The band of the rock of CH3 bonded to N (mixed with the antisymmetric N-C stretch of CH3 bonded to N; the 3rd highest in wavenumber of 4 such; 5 modes per cell) at the reacting site after the step Hf(NMe2)4 → Hf(NMe2)3* + NMe2* on bare Ir(111) (1.0 nm² cell) was studied in DFT-PBEsol (remark: such values missed their lab check in r2SCAN+rVV10; the product may have lower forms), where its mean harmonic wavenumber weighted by IR intensity equals 1093 cm⁻¹.
The (F_{i} + Ca_{Ga}) complex in gallium(III) nitride (GaN) (charge -2, Cs symmetry, local vibrational mode: the highest of 8 found about its light atoms, mostly of atoms other than the defect's F) was studied in PBEsol at r²SCAN's lattice (remark: further local modes may be missing), where its harmonic vibrational frequency equals 793 cm⁻¹.
Within r²SCAN+rVV10, a gain peak (mostly the O-H stretch of OH bonded to Si) in the infrared difference spectrum (after less before, reacting groups only, field normal to the surface, 20 cm-1 line width) of the step Hf-O-H* + TiCl4 → Hf-O-TiCl3* + HCl (earlier: HfCl4 binds at O-H and loses Cl as HCl, then H2O replaces the grafted group's Cl with OH, releasing HCl (three times)) on hydroxylated α-cristobalite SiO2(101) (single silanols, 4.9 OH/nm²) (1.6 nm² cell) (remark: such values missed their lab check in r2SCAN+rVV10; the product may have lower forms) is found to have a harmonic frequency of 3827 cm⁻¹.
The band of the C-H stretch of CH3 bonded to N (the 3rd highest in wavenumber of 3 such; one mode per cell) at the reacting site after the step Ti(NMe2)4 → Ti(NMe2)3* + NMe2* on Ru(0001) surface with a (2×2) overlayer of O in hcp hollows at 0.25 ML coverage (1.0 nm² cell) was studied in DFT-PBEsol (remark: such values missed their lab check in r2SCAN+rVV10; the product may have lower forms), where its harmonic frequency equals 2298 cm⁻¹.
The band of the Ga-O stretch of OH bonded to Ga (mixed with the bend of OH bonded to two Zn; the lower in wavenumber of 2 such; one mode per cell) at the reacting site before the step O-HfCl3* + H2O → O-HfCl2(OH)* + HCl (earlier: HfCl4 binds at O-H and loses Cl as HCl) on a-InGaZnO4 (6.9 OH/nm²) (1.2 nm² cell) was studied in DFT-PBEsol (remark: such values missed their lab check in r2SCAN+rVV10; one small patch, and a learned potential made the glass; other bonds also changed, which the equation doesn't show), where its harmonic frequency equals 603 cm⁻¹.
The band of the antisymmetric C-H stretch of CH3 bonded to N (mixed with the antisymmetric C-H stretch of CH3 bonded to C; the higher in wavenumber of 2 such; one mode per cell) at the reacting site after the step Si-H* + Hf(NEtMe)4 → Si-Hf(NEtMe)3* + HNEtMe on hydrogen-terminated Si0.5Ge0.5(100) (2×1 reconstruction, one hydrogen atom at each end of every dimer) (1.2 nm² cell) was studied in rev-vdW-DF2 (remark: one random arrangement of the alloy; the product may have lower forms), where its harmonic frequency equals 3007 cm⁻¹.
The band of the scissor of NH2 bonded to Al (the lower in wavenumber of 2 such; 2 modes per cell) at the reacting site after the step N-H* + N-Hf(NH2)3* → (N)2Hf(NH2)2* + NH3 (earlier: HfCl4 binds at N-H and loses Cl as HCl, then NH3 replaces the grafted group's Cl with NH2, releasing HCl (three times)) on (NH2 + H)/AlN(10-10) at full coverage (one NH2 atop each surface Al, one H atop each surface N) (0.9 nm² cell) was studied in r²SCAN+rVV10 (remark: the product may have lower forms), where its mean harmonic wavenumber weighted by IR intensity equals 1506 cm⁻¹ and its harmonic wavenumber ν̃ of the deuterated analogue (D instead of H) equals 1122 cm⁻¹.
Within DFT-PBEsol, the band of the Si-H stretch of SiH bonded to three Si (one mode per cell) at the reacting site after the step SiH2Cl2(g) → SiH2Cl* + Cl* (at two neighbouring top atoms (bare Si and bare Si)) on otherwise H-covered Si(111) (1.2 nm² cell) (remark: the product may have lower forms) is found to have a harmonic frequency of 2110 cm⁻¹.
The (H_{i} + Hf_{Al}) complex in theta-aluminium oxide (charge -2, Cs symmetry, local vibrational mode: the 2nd highest of 3) was studied in DFT-r2SCAN, where its harmonic vibrational frequency equals 1497 cm⁻¹, its harmonic frequency calculated in the 100-atom host supercell with one k-point equals 1490 cm⁻¹ and its harmonic vibrational frequency of the deuterated defect (H → D) equals 1082 cm⁻¹.
The (Si_{C} + S_{C}) complex in 4H-silicon carbide (4H polytype, charge 0, C1 symmetry, local vibrational mode: the highest of 3, in a phonon gap) was studied in DFT-r2SCAN (remark: its lab check passed, but had no case like this), where its harmonic vibrational frequency equals 687 cm⁻¹ and its harmonic vibrational frequency with silicon-30 substituted for the defect's silicon-28 atom equals 676 cm⁻¹.
Within PBEsol at r²SCAN's lattice, the (Ge_{Y} + Al_{Y}) complex in cubic yttrium(III) oxide (charge -1, C1 symmetry, local vibrational mode: the 2nd highest of 3 found about its light atoms, mainly a stretch of O-Al) (remark: its lab check passed, but had no case like this) is found to have a harmonic vibrational frequency of 626 cm⁻¹.
Within rev-vdW-DF2, the band of the symmetric C-H stretch of CH3 bonded to C (2 modes per cell) at the reacting site after the step O-H* + GaEt3 → O-GaEt2* + C2H6 on hydroxylated monoclinic HfO2(-111), with 2.3 terminal OH and 2.3 bridging OH per nm² (1.3 nm² cell) (remark: such values missed their lab check in r2SCAN+rVV10; the product may have lower forms) is found to have a mean harmonic wavenumber weighted by IR intensity of 2899 cm⁻¹.
In on Zn's site next to interstitial H in zinc-blende ZnSe (F-43m) (charge 0, C3v symmetry, local vibrational mode: the 2nd highest of 2, a bend or wag of H across its bond to In, 2-fold degenerate) was studied in PBEsol at r²SCAN's lattice, where its harmonic frequency calculated in the 64-atom host supercell with one k-point equals 662 cm⁻¹.
The band of the bend of GeH bonded to three Ge (8 modes per cell) at the reacting site after the step S-H* + HfCl4 → S-HfCl3* + HCl on Ge(100)-(2×1):H,SH (one of each per dimer, SH at the same end of every dimer in a row) (1.3 nm² cell) was studied in DFT-PBEsol (remark: the product may have lower forms), where its mean harmonic wavenumber weighted by IR intensity equals 521 cm⁻¹.
Within r²SCAN+rVV10, the band of the wag of NH2 bonded to Hf and Si (the 2nd highest in wavenumber of 3 such; one mode per cell) at the reacting site after the step N-H* + HfCl4 → N-HfCl3* + HCl on (0001) face of beta-Si3N4 carrying 6.0 NH2 sites and 6.0 NH sites per nm² (1.5 nm² cell) (remark: such values missed their lab check in r2SCAN+rVV10; the product may have lower forms) is found to have a harmonic frequency of 904 cm⁻¹.
The (P_{Se} + Nb_{W}) complex in 2H-tungsten diselenide (2H polytype, at the measured lattice, charge 0, Cs symmetry, local vibrational mode: the 2nd highest of 3) was studied in DFT-r2SCAN, where its harmonic vibrational frequency equals 365 cm⁻¹.
Within DFT-PBEsol, the band of the symmetric C-H stretch of CH2 bonded to C and three Mo (one mode per cell) at the reacting site after the step ZnEt2 → ZnEt* + Et* on pristine Mo(110) (1.1 nm² cell) (remark: such values missed their lab check in r2SCAN+rVV10; the product may have lower forms) is found to have a harmonic frequency of 2522 cm⁻¹.